According to r²SCAN, HgCd$_2$STe$_2$ (Cm, monoclinic) (remark: without LO-TO splitting) has a highest zone-center phonon frequency of 255 cm⁻¹.